Computed values

SCAN predicts that ordered Hf0.5Zr0.5Se1.5Te0.5 (P3m1) (-2.25% uniaxial strain along [1-100], other dimensions held) has a density of states N(E) averaged over approximately E_F ± 0.2 eV of 0.168 states/eV per atom.